DFT results

PBEsol on HSE06 geometries gives a substitutional nickel impurity at the tin site in cassiterite (SnO₂) (charge +1, spin 1/2, about C2v symmetry, nucleus: Sn with 6 O at 2.06 to 2.09 Å, 4.89 Å from the atom with the most spin, mean of 4 alike) (remark: the isotropic part lacks core polarization) an a_iso(¹¹⁹Sn) of 17.0 MHz and an anisotropic part (A∥ − a)/2 of the ¹¹⁹Sn hyperfine interaction of -0.18 MHz. DD-PBE0 on HSE06 geometries gives the complex formed by a substitutional yttrium impurity at the hafnium site and a substitutional tin impurity at the hafnium site in m-HfO₂ (charge 0, spin 1/2, about C1 symmetry, nucleus: Sn with 6 O at 2.00 to 2.13 Å, part of the defect, 2.71 Å from the atom with the most spin) (remark: the isotropic part lacks core polarization) an a_iso(¹¹⁹Sn) of 94.1 MHz and an anisotropic part (A∥ − a)/2 of the ¹¹⁹Sn hyperfine interaction of 5.66 MHz.